Calculated properties

| compound | space group | case | functional | remark | result |
|---|---|---|---|---|---|
| gallium antimonide (GaSb) | - | complex formed by H in an interstitial position and substitutional Zn on the Ga site, charge 0, C3v symmetry, local vibrational mode: the highest of 2, mainly a stretch of Sb-H | r2SCAN meta-GGA | rough, as the stretch pulls hard on its neighbours | harmonic wavenumber ν̃ 1912 cm⁻¹; ω_harm (64-site cell, 1 k-point) 1878 cm⁻¹; ω_harm (defect H → D) 1356 cm⁻¹ |
| diamond cubic Si | Fd-3m | Au on Si's site next to interstitial Cr, charge +1, spin 1, about C3v symmetry, nucleus: Si with 4 Si at 2.34 to 2.35 Å, 4.82 Å from the atom with the most spin, mean of 3 alike | r2SCAN on HSE06 geometries | may be spin-contaminated | spin density integrated over the atom's Voronoi cell -0.009 electrons |
| CH2CH2I adsorbed on Ir(111) precovered with 7.8 Cl per nm² | - | 1.03 nm² cell | r2SCAN+rVV10//rev-vdW-DF2 | the same calculation in rev-vdW-DF2 missed its lab check on clean surfaces; the search may have missed a lower arrangement of the layer | ΔE_f (vs. CH4(g), HI(g), H2(g)) 2.10 eV; E_ads − E_ads(clean surface), positive if weaker 1.77 eV |
| H loss from CH2CCHC* to give CHCCHC* and H* on the Si-terminated (210) facet of HfSi (axis convention b < c < a) | - | - | harmonic transition-state theory on optB88-vdW//rev-vdW-DF2 | the same calculation in rev-vdW-DF2 missed its lab check on barriers | log10 of the forward rate coefficient in s⁻¹ at 200 °C -0.5; log10 of the forward rate coefficient in s⁻¹ at 300 °C 1.9; log10 of the forward rate coefficient in s⁻¹ at 400 °C 3.6; log₁₀(k_−1/s⁻¹), reverse step, per site with θ = 1 for each reacting adsorbate, T = 300 °C 6.9 |